Calculated properties

Within DD-PBE0 on HSE06 geometries, a substitutional hafnium impurity at the yttrium site neighboring an oxygen vacancy (Hf_Y–V_O) in cubic Y₂O₃ [Ia3̄, no. 206] (charge 0, spin 1/2, on the Y site with 6 O at a mean 2.28 Å, about C1 symmetry, nucleus: Y with 5 O at 2.27 to 2.34 Å, 3.92 Å from the atom with the most spin) is found to have a net unpaired spin inside the atomic Voronoi polyhedron of 0.205 electrons. A Zn atom (bonded to 5 O; 3.70 Å from the defect) at an O vacancy with one H 2.2 Å away (charge -1; as H on metal; the missing O was bonded to 1 Ga and 3 Zn; the metals nearest to the vacant site are Ga at 1.5 Å, Zn at 1.7 Å, Zn at 1.8 Å, Zn at 2.0 Å and Ga at 3.3 Å) in amorphous Ga-Zn oxide (Ga:Zn = 1:1) was studied in HSE06 on r2SCAN geometries (remark: such values missed their lab check; a learned potential made the glass; metals trap two of the electrons), where its ⁶⁷Zn quadrupole coupling constant (C_Q) equals -18.6 MHz. the surface step CHCC* → CH* + C2* on aluminum/copper-terminated θ-CuAl₂(101) was studied in r2SCAN+rVV10//rev-vdW-DF2 (remark: not checked against measurements; the surface itself rearranges), where its ΔE of reaction with adsorbates at infinite separation equals 0.86 eV. interstitial hydrogen near the interface between HfO₂ and Si(001) (0.7 Å into the amorphous HfO2 from interface 1, the upper (001) face of Si against HfO2, bonded to 1 O at charge +1, bonded to 1 Hf + 1 Si at charge -1) was studied in HSE06 (remark: one site in one model; one charge is only metastable; its depth differs with its charge; this method missed its lab check), where its E(+1/-1) − EV, with EV of Si equals 1.35 eV, its (+1/-1) charge transition level below the CBM of Si equals -0.22 eV, its (+1/-1) charge transition level above the VBM of amorphous HfO₂ equals 3.54 eV and its trap level (+1/-1) below EC of a-HfO₂ equals 2.01 eV. A substitutional chromium impurity at the boron site (Cr_B) in zinc-blende BP [F4̄3m, no. 216] (in the q = -1 charge state) was studied in HSE06 (partly with r2SCAN force constants) + T-matrix (remark: not checked against measurements; from a small supercell, whose images affect the defect strongly), where its lowest resonance frequency in phonon scattering from the phase shifts, including broad resonances equals 5.4 THz. Within r2SCAN on HSE06 geometries, a substitutional silicon impurity at the aluminum site neighboring an aluminum vacancy (Si_Al–V_Al) in alpha-Al₂O₃ (charge -1, spin 1/2, about C1 symmetry, nucleus: Si with 6 O at 1.75 to 1.88 Å, part of the defect, 7.92 Å from the atom with the most spin) is found to have a net unpaired spin inside the atomic Voronoi polyhedron of 0.000 electrons. Within r2SCAN+rVV10+SOC, P substituting for Cl in free-standing monolayer BiOCl (remark: one charge is never the lowest in HSE06 (negative U); such values missed their lab check) is found to have a transition level ε(-/2-) measured from the VBM of 1.89 eV, a transition level ε(-/2-) measured down from the CBM of 0.95 eV and a Fermi-level position of the -1/-2 charge-state transition, with the vacuum level as zero of -5.84 eV. Within PBEsol on HSE06 geometries, a substitutional copper impurity at the zinc site neighboring a substitutional gallium impurity at the zinc site (Cu_Zn–Ga_Zn) in ZnO (charge +1, spin 1/2, about C1 symmetry, nucleus: Cu with 4 O at 1.91 to 2.20 Å, part of the defect and with the most spin) (remark: transition-metal guests' couplings missed their lab check; much of the isotropic part may be the PAW potential's error; the orbital term is left out, and may be large) is found to have an A_iso(⁶³Cu) of -163 MHz. Within BEEF-vdW on rev-vdW-DF2 geometries, an ordered monolayer of the thiol C6HF5S (R-SH → RS* + H*, R = pentafluorophenyl, H* on a surface anion) on adsorbate-free GaN(101̄0) (remark: this kind of calculation missed its lab check) is found to have a packing density with the lowest energy per molecule among 2.43, 3.04 and 4.06 of 2.43 molecules/nm². A C atom (in C11H10Co2O5; bonded to O and Co, and to Hf of the surface) of the adsorbed product of the step CCTBA → CO* + C11H10Co2O5* (CCTBA dissociates at its Co-C bond) on bare monoclinic HfO2(-111) (coverage 0.76 per nm²) was studied in r2SCAN on r2SCAN+rVV10 geometries (remark: the product may have lower forms; less sure, as electrons probably drifted into a level that the hole pulls down), where its Bader charge on core-ionised C, counting the hole's positive charge equals 0.31 e and its number of electrons gained by the adsorbate on core-hole formation from Bader analysis, which overestimates the charge transfer equals 0.21. Within HSE06, a gallium vacancy neighboring interstitial hydrogen (V_Ga–Hᵢ) in monoclinic Ga₂O₃ (Ga site with 4 O ligands, mean bond length 1.84 Å, net spin moment 1 μB when the charge is -1 and 0 μB when it is -2, metastable geometry at charge -1) (remark: the carrier changes its orbital on the way; the host also self-traps holes; from an extrapolated curve; such barriers missed their lab check, and real ones can be far lower) is found to have a ΔEb for hole capture, q = -2 (classical, from potential energy curves along the configuration coordinate) of 0.04 eV. Be on Ga's site next to Sn on Ga's site in zinc-blende GaAs [F-43m] (charge 0, atom: Be with 4 As at 2.29 to 2.30 Å, part of the defect) was studied in HSE06 ΔSCF on r2SCAN geometries (remark: such values missed their lab check, which had only other elements; one k-point can split like atoms by about 0.3 eV), where its Be 1s XPS chemical shift vs. Be on the Ga site (q = -1) equals 0.26 eV. Within r2SCAN, polar orthorhombic (Pca21) ZrO2 with Ga on 6.25% of the cation sites and compensating vacancies on 1.56% of the O sites ((111) film at 0% biaxial strain, one quasi-random Zr30Ga2O63 cell, lowest unconstrained path found for polarization reversal in 32 formula units) (remark: not checked against measurements) is found to have a ferroelectric switching energy barrier of 21.3 meV per formula unit. Within PBEsol on r2SCAN geometries, Re in solid solution in Al₂Au [Fm3̄m, no. 225] (chemical potentials bounded by the elemental phases or spontaneous vacancy formation, competing compounds not considered) (remark: the same calculation in r2SCAN missed its lab check; a moment differs between the k-meshes; this route is in doubt) is found to have an equilibrium Ea for Al-vacancy-assisted diffusion from the ground-state site, Au-rich of 2.43 eV and an equilibrium Ea for Al-vacancy-assisted diffusion from the ground-state site, Al-rich of 5.14 eV. Within harmonic transition-state theory on r2SCAN+rVV10//rev-vdW-DF2, the reaction Rh(CH2CHCH2)(CO)2* → Rh(CO)2* + CH2CHCH2* on Rh(100) (remark: the same calculation in rev-vdW-DF2 missed its lab check on barriers; it probably has a faster way to split) is found to have a log₁₀ of the forward rate constant kf (s⁻¹) at 200 °C of 10.8, a log₁₀ of the forward rate constant kf (s⁻¹) at 300 °C of 11.3, a log₁₀ of the forward rate constant kf (s⁻¹) at 400 °C of 11.7, a log10 of the reverse rate coefficient in s⁻¹ per surface site at 300 °C, for unit coverages of the reacting species of 7.1 and a log10 of the reactive uptake coefficient per gas-surface collision at T = 300 °C of 0.0. An In atom (bonded to 6 O; 3.40 Å from the defect) at interstitial H (charge +1; as a hydroxyl; nearest metals Zn at 2.4 Å, In at 2.6 Å, In at 2.7 Å, In at 2.8 Å and In at 3.4 Å) in amorphous In-Ga-Zn oxide (In:Ga:Zn = 3:1:1) was studied in r2SCAN (remark: not checked against measurements; a learned potential made the glass; without the cell's charged background, about 0.2 eV higher per unit of positive charge; with the core hole its sign may differ), where its initial-state In 1s core-level shift (CLS) from the mean In binding energy in the defect-free film equals -0.30 eV and its initial-state chemical shift of the In 1s XPS binding energy from the same atom's defect-free value equals -0.01 eV. Within HISS, extra H atom at an interstitial site near the amorphous HfO₂/amorphous Al₂O₃ interface (1.0 Å from interface 1 in a-Al₂O₃, bonded to 1 O for q = +1 and to 1 Al + 1 Hf for q = -1) (remark: one site in one model; the H stays a proton, with its electrons on the stack's own atoms; the same calculation in HSE06 missed its lab check) is found to have an effective correlation energy U for defect charge q = 0 of -2.55 eV. Within HSE06, a nitrogen vacancy neighboring interstitial hydrogen (V_N–Hᵢ) in β-Si₃N₄ (N site with 3 Si ligands, mean bond length 1.74 Å, net spin moment 1 μB when the charge is -1 and 0 μB when it is -2, metastable geometry at charge -2) (remark: one charge is never the lowest (negative U); such values missed their lab check) is found to have a 0 K emission peak width (FWHM) for capture of a VBM hole by the -2 charge state of 0.59 eV. Within LDA, polar orthorhombic (Pca21) Hf0.5Zr0.5O2 with Cr on 12.5% of the cation sites and compensating vacancies on 3.12% of the O sites (stress-free, one quasi-random Hf14Zr14Cr4O62 cell, uniform polarization reversal with oxygen crossing the cation planes, through Pbcm) (remark: not checked against measurements) is found to have a ferroelectric switching energy barrier of 168.2 meV per formula unit, an energy of the polarization-reversed state with respect to the starting state, for a fixed dopant arrangement of 20.9 meV per formula unit and a spontaneous polarisation along c, taken as half the switched charge of 78.0 μC cm⁻². gaseous AsO2 (name: arsenic dioxide) was studied in binary-encounter-Bethe (BEB) theory on G0W0 levels//ωB97X-D3(BJ) (remark: not checked against measurements), where its Maxwellian EII rate coefficient at kT_e = 2 eV equals 7.3e-17 m³/s, its Maxwellian EII rate coefficient at kT_e = 3 eV equals 8e-16 m³/s, its Maxwellian EII rate coefficient at kT_e = 5 eV equals 6.4e-15 m³/s and its Maxwellian EII rate coefficient at kT_e = 10 eV equals 3.8e-14 m³/s. Decohesion at a (101̄0) layer of manganese atoms substituting for tantalum in TaN [P6̄m2, no. 187] (WC prototype, Mn coverage 2.95 nm⁻², i.e. 1 Mn per 4 primitive in-plane cells, charge-neutral supercell, cut through an interplanar gap of 1.70 Å, one face N-terminated and the other Ta-terminated) was studied in r2SCAN (remark: r2SCAN probably overstates the clean faces' magnetism), where its largest site magnetic moment with the two halves pulled rigidly apart by 2.2 Å equals 3.73 μB and its maximum atomic moment m_max in the large-separation limit of rigid cleavage equals 3.76 μB. The reaction ZrH* + F* + H2(g) → ZrH2* + HF(g) at a top Zr atom (originally bonded to 6 F) on β-ZrF4(-111) (1.80 nm² cell) was studied in HSE06-D3(BJ)//r2SCAN+rVV10 (remark: not checked against measurements), where its reaction energy of the ligand's uptake equals 1.73 eV. Si-H bond oxidation of Si(OH)₃-H by H₂O₂/NH₃ in water (3 extra waters included explicitly, relative to the preassociated etchant at 1 M, multistep oxidation path) was studied in ωB97M-V/SMD//B3LYP-D4 (remark: this method missed its lab check; the change with temperature is unreliable; probably too high, as this functional overestimates saddles with a long O-O bond), where its maximum Gibbs energy rise from the reactants or any minimum to a later transition state at 80 °C equals 96.9 kJ/mol and its decadic logarithm of the Eyring–Polanyi rate per bond in s⁻¹ at 80 °C with the pre-formed etchant complex at 1 mol dm⁻³ equals -1.5. Within PBEsol, the band of the O-H stretch of OH bonded to Ga (one mode per cell) at the reacting site after the step O-SiH2(NEt2)* + H2O → O-SiH2(OH)* + HNEt2 (earlier: SiH2(NEt2)2 binds at O-H and loses NEt2 as HNEt2) on amorphous InGaZnO4 with 6.9 OH per nm² (1.2 nm² cell) (remark: such values missed their lab check in r2SCAN+rVV10; one small patch, and a learned potential made the glass; the product may have lower forms) is found to have a harmonic frequency ω of 3704 cm-1. Within r2SCAN, interface diffusion of Sn along the Rh(111)‖3C-SiC(111) coincidence interface (Si-terminated 3C-SiC) (4:3 coincidence cell, rotation angle 30°, SiC strained by 0.7% and 0.7%) (remark: this method missed its lab check; an idealized interface) is found to have an Em of the Sn–vacancy complex on Rh sites, ∥ [1̄01] of 1.77 eV and an Em of the Sn–vacancy complex on Rh sites, ∥ [12̄1] of 1.77 eV. Within RPBE ΔSCF on r2SCAN+rVV10 geometries, a surface Co atom (bonded to 9 Co, and to Hf of the adsorbate; 0.1 Å below the adsorbate-free surface's top heavy atom; one of 2 alike) beside intact adsorbed HfF4 on adsorbate-free Co(0001) (adsorption density 1.19 nm⁻²) (remark: its lab check passed, but had no case like this; its calibration, in a metal, may not carry over; about the mean of a spin-split line) is found to have an EB(Co 2p3/2) (EF = 0, calibrated to one experimental line) of 778.16 eV. Within r2SCAN+rVV10, the reaction Cl* + H* → HCl(g) (recombinative desorption) at two neighbouring rebonded atoms at a step's foot (Si-Cl and Si-H) on otherwise H-covered Si(001)-2×1 with rebonded SB steps (4.73 nm² cell) (remark: not checked against measurements) is found to have an E_rxn to fully separated products of 3.18 eV. Ge on Al's site next to Zn on Al's site in wurtzite AlN [P63mc] (charge -1, spin 1/2, about C1 symmetry, nucleus: N with 3 Al at 1.87 to 1.89 Å and 1 Ge at 2.00 Å, 2.0 Å from the atom with the most spin) was studied in r2SCAN on HSE06 geometries (remark: this charge is never the stable one; in a test radical the isotropic part was over 25% off the all-electron value), where its isotropic hyperfine parameter A_iso of ¹⁴N equals 74.3 MHz and its dipolar hyperfine coupling T of ¹⁴N (A∥ = A_iso + 2T) equals 5.45 MHz. Within ωB97M-V//r2SCAN+rVV10, the reaction La(SCH3)2* + Cl* + CH3SH(g) → La(SCH3)3* + HCl(g) at a top La atom (originally bonded to 8 Cl) on LaCl₃(101̄0) slab (1.96 nm² slab cell) (remark: not checked against measurements) is found to have a reaction energy of the ligand's uptake of 0.48 eV. Within r2SCAN, Co on Si's site in zinc-blende GeSi [F-43m] (ordered model, neutral, 1 unpaired electron) (remark: rough, as its electronic state depends on the k-points) is found to have an on-site IFC of Co (softest axis) of 10.9 eV/Å², a middle eigenvalue of the on-site force-constant matrix of Co of 10.9 eV/Å² and an on-site spring constant k_max of cobalt in the direction of greatest stiffness of 13.1 eV/Å². An ordered monolayer of the carboxylic acid C12H24O3 (R-COOH → RCOO* + H*, R = 11-hydroxyundecyl, H* on a surface anion) on uncoated rutile-phase TiO₂(110) (molecules packed at 2.61 per nm², 1 to a cell) was studied in optB88-vdW on rev-vdW-DF2 geometries (remark: not checked against measurements; sensitive to the slab's thickness), where its monolayer formation energy per molecule from the uncoated substrate and the vapor (negative values favorable) equals -3.06 eV. Within r2SCAN+rVV10, the reaction O-H* + In(acac)3 → O-In(acac)2* + Hacac (first ligand exchange) on (101) surface of α-cristobalite SiO₂ with 4.9 Q³ silanols per nm² (A_cell = 1.63 nm²) is found to have a calculated thin-slab band gap including surface states before the reaction of 6.71 eV and a calculated transition-state bandgap of the thin slab with surface states included of 3.23 eV.